Calculated properties

Crystal; Symmetry; Functional; Remark; Result
LiBSe₂; I4̄2d; SOGGA11; -; "orientationally averaged effective hole mass (harmonic average) 0.353 m₀; polycrystalline shear modulus in the Voigt-Reuss-Hill approximation 26.34 GPa; Hill Young's modulus EH 69.63 GPa; C11 122.5 GPa; C12 44.50 GPa"
aluminum orthoarsenate; Cmmm; TASK; -; orientationally averaged effective hole mass (harmonic average) 1.280 m₀
ScGaAl₂N₄; P3m1; PBEsol; -; "orientationally averaged effective hole mass (harmonic average) 0.840 m₀; polycrystalline shear modulus in the Voigt-Reuss-Hill approximation 79.05 GPa; Hill Young's modulus EH 206.8 GPa; C11 310.1 GPa; C12 120.5 GPa"
magnesium hafnate; R3̄; SCAN+rVV10; doubtful; orientationally averaged effective hole mass (harmonic average) 2.078 m₀